First-principles data

With r²SCAN, we obtain for SrBiO3 (R-3) an average Bader charge of Sr of 1.62 e, an average Bader charge of Bi of 2.16 e and an average Bader charge of O of -1.26 e.